First-principles data

Q: What does HSE06 give for V_O with added H near the a-Al₂O₃/a-In₃GaZn₂O₈ interface (z = 1.3 Å into amorphous Al₂O₃, with z = 0 at interface 1) (remark: one site in one model; a nearby site is lower; a lower state of another sort isn't counted; a lower structure may be missing; the passivant doesn't stay bonded at the defect; includes a wider rearrangement of the stack; its depth differs with its charge; not checked against measurements)?
A: The ΔE_pass relative to H₂ molecules, EF at mid-gap of a-In₃GaZn₂O₈ (negative = exothermic) is -2.71 eV.

Q: What does HSE06 give for a Si dangling bond (backed by three Si, a model of the Pb1 centre) with added H near the interface of interface model 3 of SiO₂ on Si(001) (1.1 Å on the silicon side of interface no. 1) (remark: one site in one model; a lower structure may be missing; this method missed its lab check)?
A: The ΔE_pass (molecular H₂ reference, EF at Si midgap, negative if exothermic) is -1.05 eV.

Q: What does HSE06 give for V_O with added H near the a-SiO₂/a-InGaZnO₄ interface (z = 6.4 Å into amorphous InGaZnO₄, with z = 0 at interface 1) (remark: one site in one model; a nearby site is lower; a lower state of another sort isn't counted; a lower structure may be missing; the passivant doesn't stay bonded at the defect; includes a wider rearrangement of the stack; an unsure charge correction; not checked against measurements)?
A: The ΔE_pass relative to H₂ molecules, EF at mid-gap of a-InGaZnO₄ (negative = exothermic) is -2.75 eV.